With r2SCAN+D3(BJ), we obtain for an atomically thin sheet of rhombohedral NbSeTe (R3m) (2 layers thick) (remark: doubtful) a vacuum work function of 5.44 eV.

With DFT-r2SCAN, we obtain for the (100) surface of Pd2Al (Pnma) (5.4 Å film) a vacuum work function of 4.38 eV.

Calculations on a (100) film of AuIn8Bi2 (about 8 Å thick (on the ordered crystal's own axes)) with DFT-PBEsol yield a vacuum work function of 3.77 eV.

Calculations on an atomically thin sheet of rhombohedral Zr2PS2 (R-3m) (1 layer thick) with BEEF-vdW yield a vacuum work function of 5.77 eV.

With DFT-HSE06, we obtain for hexagonal ordered Sc2Ga0.5Al0.5N (11-20) (P-6m2) (4.8 Å thick film) a vacuum work function of 3.14 eV.

With DFT-HSE06, we obtain for a (100) film of Zr2ZnAl (about 11 Å thick ({110} on the underlying tetragonal axes)) a vacuum work function of 3.90 eV.

Calculations on the (110) surface of Ti5WCo4 (P4/mmm) (4.3 Å film) with DFT-r2SCAN yield a vacuum work function of 4.14 eV.

With DFT-r2SCAN, we obtain for the (100) surface of RuCoNi (C2/m) (5.2 Å film) a vacuum work function of 4.33 eV.

With DFT-r2SCAN, we obtain for rhombohedral Mn3Co3Si2 (11-20) (R3m) (7.9 Å thick film) a vacuum work function of 4.45 eV.

With DFT-r2SCAN, we obtain for tetragonal Au3InSb2 (1 1 0) (I4/mmm) (11.2 Å thick film) a vacuum work function of 4.68 eV.

With vdW-DF-C09, we obtain for the (0001) surface of Pt7Au2 (P-31m) (13.7 Å film) a vacuum work function of 5.96 eV.

Calculations on tetragonal NbNiGe (0 0 1) (I4/mmm) (6.4 Å thick film) with DFT-PBEsol yield a vacuum work function of 3.80 eV.

With HISS, we obtain for the (10-11) surface of Sn4SbP2 (R-3m) (10.5 Å film) a vacuum work function of 4.70 eV.

Calculations on orthorhombic LaYPd2In4 (0 1 0) (Amm2) (9.1 Å thick film) with r2SCAN+D3(BJ)-ATM yield a vacuum work function of 3.88 eV.

With DFT-HSE06, we obtain for monoclinic ZrTiN (0 1 0) (C2/m) (9.5 Å thick film) a vacuum work function of 3.09 eV.

Calculations on monoclinic La6P5S (0 1 0) (C2/m) (12.6 Å thick film) with DFT-HSE06 yield a vacuum work function of 2.89 eV.